## reaction Al(N(CH3)2)(iPr-amd)* → Al(N(CH3)2)* + iPr-amd* on Al/Ni-terminated NiAl(110), iPr-amd: N,N'-diisopropylacetamidinate
RPBE//rev-vdW-DF2 results
remark: the saddle has no imaginary mode on a rigid slab; DFT didn't follow the whole path
activation barrier from the adsorbed reactant: 1.68 eV